Computed values

bare Pd(111) slab, surface Pd atom (bonded to H and 9 Pd; level with the adsorbate-free surface's top heavy atom; one of 2 alike) beside reacted B2H6 (split into B2H5 (on Pd) and H (on Pd)), θ = 0.95 nm⁻²
functional: PBEsol ΔSCF on r2SCAN+rVV10 geometries
remark: its lab check passed, but had no case like this; other products may be lower
Pd 3d5/2 binding energy (referenced to the Fermi level, calibrated to one measured line): 335.06 eV
palladium 3d5/2 core-electron binding energy shift (ΔCEBE) from the same level in the substrate: -0.02 eV